Simulation summary

| Formula | Symmetry | System | Method | ⁶⁹Ga quadrupole coupling constant [MHz] | Integrated spin magnetization in the atom's Voronoi volume [electrons] |
|---|---|---|---|---|---|
| wurtzite gallium mononitride | P63mc | Mn–Zn complex (Mn(Ga)–Zn(Ga)), charge -1, spin 2, about Cs symmetry, nucleus: Ga with 4 N at 1.92 to 1.96 Å, 3.16 Å from the atom with the most spin, mean of 2 alike | DD-PBE0 on HSE06 geometries | -10.6 | 0.008 |